Task: estimate the r2SCAN with HSE06 band edges result for the GdB2/AlN(0001) interface (remark: this method failed its lab check; 4f levels left out).
Answer: Ec − EF at the interface 2.66 eV and EF − Ev at the interface 2.95 eV

Task: estimate the r2SCAN+rVV10 with HSE06 band edges result for CaGa4O7(100) contacted by ScRh3(111) (remark: this method failed a lab check: a barrier's change between two metals on one substrate).
Answer: Ec − EF at the interface 0.61 eV and EF − Ev at the interface 3.88 eV

Task: estimate the r2SCAN with HSE06 band edges result for the ScRe2/ZnO(0001) interface (remark: this method failed its lab check).
Answer: Ec − EF at the interface -1.07 eV and EF − Ev at the interface 3.57 eV

Task: estimate the r2SCAN with HSE06 band edges result for the HfSi2/4H-SiC(000-1) interface (remark: this method failed its lab check).
Answer: Ec − EF at the interface 1.69 eV and EF − Ev at the interface 1.45 eV

Q: What does r2SCAN+rVV10 with HSE06 band edges give for the Pt(110)/TiS3 monolayer junction (remark: the sheet didn't stay whole; this method failed a lab check: a barrier's change between two contacts, against spectra)?
A: The Ec − EF at the interface is 0.245 eV and the EF − Ev at the interface is 0.87 eV.

Q: What does r2SCAN with hybrid band edges give for GaN covered by a-Zr0.8Lu0.2O1.9 (remark: a learned potential made the glass; this method failed a lab check: barrier for electrons)?
A: The electron injection barrier is 1.546 eV.

Q: What does r2SCAN+rVV10 with HSE06 band edges give for Te(10-10) contacted by YMg(110) (remark: this method failed a lab check: a barrier's change between two metals on one substrate)?
A: The Ec − EF at the interface is 0.45 eV and the EF − Ev at the interface is -0.04 eV.

Q: What does r2SCAN with HSE06 band edges give for the Lu3Si5/Si(100) interface, with Li segregation (remark: this method failed its lab check)?
A: The Ec − EF at the interface is 0.05 eV and the EF − Ev at the interface is 1.07 eV.

Task: estimate the r2SCAN+rVV10 with HSE06 band edges result for the NiTe2/GaSe monolayer junction (remark: this method failed a lab check: a barrier's change between two contacts, against spectra).
Answer: Ec − EF at the interface 1.168 eV and EF − Ev at the interface 1.82 eV

Q: What does r2SCAN+rVV10 with HSE06 band edges give for Rh(001) on an Al2O3(100) (β-gallia type) substrate?
A: The Ec − EF at the interface is 2.92 eV.

Q: What does r2SCAN+rVV10 with HSE06 band edges give for the TaS2/antimonene monolayer junction (remark: this method failed a lab check: a barrier's change between two contacts, against spectra)?
A: The Ec − EF at the interface is 1.644 eV and the EF − Ev at the interface is -0.175 eV.

Q: What does r2SCAN+rVV10 with HSE06 band edges give for I4/mcm Ta2Ni(110) on C2/m In2Ge2O7(010) (remark: this method failed a lab check: a barrier's change between two metals on one substrate)?
A: The Ec − EF at the interface is 0.01 eV and the EF − Ev at the interface is 3.87 eV.